Computed values

molybdenum disilicide (101) [I4/mmm]/silicon triboride (010) [Imma] stack | r2SCAN+rVV10 | shortest distance across 2.13 Å | interface dipole -0.282 eV
I-42d SiO2(101) on P212121 As2O5(110) | r2SCAN+rVV10 | shortest distance across 1.67 Å
Imma BaAg2(112) on Pm-3m Sr3BiN(110), fit 2 | r2SCAN+rVV10 | shortest distance across 2.59 Å | interface dipole 1.12 eV
ruthenium aluminide (111) [Pm-3m]/yttrium niobate (22-1) [C2/c] stack | r2SCAN+rVV10 | shortest distance across 1.76 Å | interface dipole 0.0831 eV
technetium (0001) [P63/mmc]/zinc tin phosphide (110) [I-42d] stack, lattice match 2 | r2SCAN+rVV10 | shortest distance across 2.35 Å | interface dipole 0.362 eV
niobium (110) [Im-3m]/zirconium germanate (001) [I41/a] stack | r2SCAN+rVV10 | shortest distance across 2.06 Å | interface dipole 0.387 eV
aluminum (111) [Fm-3m]/lead selenide (111) [Fm-3m] stack, lattice match 3 | r2SCAN+rVV10 | shortest distance across 2.92 Å | interface dipole 0.147 eV
Pm-3m NbO(110) on Pm-3m Ca3BiN(110) | r2SCAN+rVV10 | shortest distance across 1.86 Å | interface dipole 1.08 eV
zirconium disilicide (010) [Cmcm]/germanium dioxide (10-11) [P3121] stack, lattice match 2 | r2SCAN+rVV10 | shortest distance across 2.18 Å
tantalum (110) [Im-3m]/potassium oxide (111) [Fm-3m] stack | r2SCAN+rVV10 | shortest distance across 3.67 Å | interface dipole 2.87 eV
platinum silicide (101) [Pnma]/strontium titanate (110) [Pm-3m] stack | r2SCAN+rVV10 | shortest distance across 1.67 Å | interface dipole 1.03 eV
Fm-3m Ag(100) on I4/mmm Cs2HgO2(110), fit 3 | r2SCAN+rVV10 | shortest distance across 2.39 Å | interface dipole 1.92 eV